[HSE06 (partly with r2SCAN force constants) + T-matrix and Boltzmann transport] monoclinic HfO2 (space group #14), interstitial phosphorus, charge +3, no free-carrier scattering, averaged over directions (remark: the same calculation in r2SCAN missed its lab check on dopants that give free carriers; the defect's scattering is probably a little low; the host's anharmonic force constants fit less well than usual): concentration of defects at which the phonon thermal conductivity at 300 K falls by 10% = 2.6e+19 per cm³, concentration of defects at which the phonon thermal conductivity at 300 K falls by 50% = 4.2e+20 per cm³
[PBE0-D3(BJ)//ωB97X-D3(BJ)] the gas-phase dissociative ionization e⁻ + TeH(hmds) → TeH + hmds⁺ (rearranged) + 2 e⁻, hmds: bis(trimethylsilyl)amido (remark: not checked against measurements): 0 K thermochemical limit for the reaction = 7.88 eV